DFT results

Ba₃B₂N₄ in P2₁2₁2₁, #19 by HSE06 hybrid DFT → net moment 0.00 μB/atom
K₂Pb₂Ti₂O₇ in P3̄, #147 by r2SCAN meta-GGA → net moment 0.00 μB/atom
Cu₂ZrSe₃ in C2/m, #12 by HSE06 hybrid DFT → net moment 0.00 μB/atom
LiTaO₂ in P6₃/mmc, #194 by r²SCAN+rVV10 → net moment 0.00 μB/atom